Computed values

When thermal ALD of Rh on Rh(111) from [RhCl(PF3)2]2, then NH3 (doses: 10 Pa for 2 s then 100 Pa for 10 s, with 5 s purges) is calculated with a mean-field microkinetic model on r²SCAN+rVV10//rev-vdW-DF2 (worse than guessing on published processes) (remark: this model missed its lab check; depends on steps whose barriers are unknown; the slab's lower magnetic state isn't used; no growth of Rh; that may be false, as this functional puts deposition too far uphill), the net number of Rh atoms deposited per unit area per cycle at 100 °C is 0.00 atoms/nm² and the net number of Rh atoms deposited per unit area per cycle at 300 °C is 0.14 atoms/nm². We ran a mean-field microkinetic model on r²SCAN+rVV10//rev-vdW-DF2 (worse than guessing on published processes) on the RhH(PF3)4/purge/SiH2Cl2/purge sequence for thermal RhSi ALD on MnP-structured RhSi(011) with Si termination (cell axes b < a < c) (doses: 10 Pa for 2 s then 100 Pa for 10 s, with 5 s purges) (remark: this model missed its lab check; growth from the precursor alone may be false; self-limited growth; not yet steady) and found that its net number of Rh atoms deposited per unit area per cycle at 400 °C is 0.17 atoms/nm² and its net number of Si atoms deposited per unit area per cycle at 400 °C is 0.21 atoms/nm².